compound; space group; system; method; remark; result
V₄CN; P3̄m1, No. 164; on the lattice of Ta4CN; AM05; -; N(E) within ~0.2 eV of E_F 0.876 states/eV per atom
AgCu; P6₃/mmc, No. 194; -; PBEsol; -; "N(E) within ~0.2 eV of E_F 0.268 states/eV per atom; mean carrier speed at the Fermi energy 7.939 10⁵ m/s; isotropically averaged Drude plasma energy 6.207 eV; intraband plasma frequency ω_p (E ∥ ab) 5.892 eV; ω_p ∥ c 6.793 eV; ρ_0λ averaged over transport directions 12.50 10⁻¹⁶ Ω m²"
Ca₃AgIn₂; P4/mmm, No. 123; -; LAK; doubtful; N(E) within ~0.2 eV of E_F 0.477 states/eV per atom
CrB4; Immm; +1.6% biaxial strain in the (001) plane; vdW-DF3-opt1; -; "N(E) within ~0.2 eV of E_F 0.135 states/eV per atom; E_strain 7.259 meV atom⁻¹; mean biaxial stress (tension positive) 9.559 GPa"
ZrSb2; P4/nmm; -; TPSS; -; N(E) within ~0.2 eV of E_F 0.409 states/eV per atom
TiMo₂S₄Se₂; P3̄m1, No. 164; -; r²SCAN+rVV10; -; "N(E) within ~0.2 eV of E_F 0.400 states/eV per atom; Voigt–Reuss–Hill shear modulus 31.88 GPa; VRH Young's modulus 77.11 GPa; stiffness matrix element C11 154.6 GPa; stiffness matrix element C12 13.21 GPa; stiffness matrix element C13 20.73 GPa"
Zr₂CuAs₄; P4̄m2, No. 115; +0.75% biaxial strain in the (001) plane; LDA; -; "N(E) within ~0.2 eV of E_F 0.259 states/eV per atom; E_strain 0.803 meV atom⁻¹; mean biaxial stress (tension positive) 1.159 GPa"
HfZrNbTe6; P3m1; -; BEEF-vdW; -; N(E) within ~0.2 eV of E_F 0.478 states/eV per atom
La₂Rh₃Ni; R3̄m, No. 166; -; HSE06; -; "N(E) within ~0.2 eV of E_F 0.440 states/eV per atom; Voigt–Reuss–Hill shear modulus 41.43 GPa; VRH Young's modulus 113.0 GPa; stiffness matrix element C11 202.6 GPa; stiffness matrix element C12 102.6 GPa; stiffness matrix element C13 102.8 GPa"
MgHfPtPd; F-43m; -; PBEsol; -; "N(E) within ~0.2 eV of E_F 0.532 states/eV per atom; mean carrier speed at the Fermi energy 6.099 10⁵ m/s; Voigt–Reuss–Hill shear modulus 44.14 GPa; VRH Young's modulus 121.1 GPa; stiffness matrix element C11 187.4 GPa; stiffness matrix element C12 142.2 GPa"
CuAl; P4/mmm, No. 123; -; HSE06; -; "N(E) within ~0.2 eV of E_F 0.261 states/eV per atom; mean carrier speed at the Fermi energy 9.948 10⁵ m/s"
BaPdGe₃; I4mm, No. 107; at 2 GPa; r2SCAN; -; N(E) within ~0.2 eV of E_F 0.373 states/eV per atom